DFT results

[anisotropic Eliashberg theory in r²SCAN] LaRuSi3 (I4mm): Tc within anisotropic Migdal-Eliashberg theory at the r2SCAN level = 1.2 K
[anisotropic Eliashberg theory in r²SCAN] Ca2AgSi3 (Fmmm): Tc within anisotropic Migdal-Eliashberg theory at the r2SCAN level = 0.0 K
[anisotropic Eliashberg theory in r²SCAN] Pt5InSi (P4/mmm): Tc within anisotropic Migdal-Eliashberg theory at the r2SCAN level = 0.0 K
[anisotropic Eliashberg theory in r²SCAN] AuTl2 (I4/mcm): Tc within anisotropic Migdal-Eliashberg theory at the r2SCAN level = 2.7 K [expt.: superconducting temperature 4.2 K (C16)]
[anisotropic Eliashberg theory in r²SCAN] BaLaPt2 (P2_1/m): Tc within anisotropic Migdal-Eliashberg theory at the r2SCAN level = 0.0 K
[anisotropic Eliashberg theory in r²SCAN] La2Pt (Pnma): Tc within anisotropic Migdal-Eliashberg theory at the r2SCAN level = 3.6 K
[anisotropic Eliashberg theory in r²SCAN] Ba2PtH6 (Fm-3m): Tc within anisotropic Migdal-Eliashberg theory at the r2SCAN level = 0.2 K
[anisotropic Eliashberg theory in r²SCAN] AuTlPb (F-43m): Tc within anisotropic Migdal-Eliashberg theory at the r2SCAN level = 2.3 K
[anisotropic Eliashberg theory in r²SCAN] Mg3Ti2B10 (P6/mmm): Tc within anisotropic Migdal-Eliashberg theory at the r2SCAN level = 41.8 K
[anisotropic Eliashberg theory in r²SCAN] PtGe2 (Pnnm): Tc within anisotropic Migdal-Eliashberg theory at the r2SCAN level = 0.6 K